- NaSrSb (F4̄3m): QSGW computed E_gap 2.8 eV